First-principles data

compound & space group & method & result \\
\hline
Zr6NbAu & I4/mmm & DFT-r2SCAN & ε′(633 nm) -8.0; imaginary dielectric function ε2(633 nm) 28 \\
Ac₃MnGa₂O₉ & C2/m, monoclinic & r²SCAN+U shifted to the HSE06 gap & long-wavelength refractive index 2.10; ion-clamped dielectric constant 4.43; refractive index at a wavelength of 589 nm 2.18; long-wavelength birefringence 0.069; birefringence Δn at 589 nm 0.128; direct-transition absorption onset at α = 1 × 10⁴ cm⁻¹ 2.60 eV \\
HfRu₄Sn₃ & I4/mmm, tetragonal & DFT-r2SCAN & bulk resistivity times mean free path along the axis where the product is largest 52.0 ×10⁻¹⁶ Ω m² \\
Ag₆Al₅ & Cm, monoclinic & DFT-r2SCAN & density of states at the Fermi energy 0.32 per eV per atom \\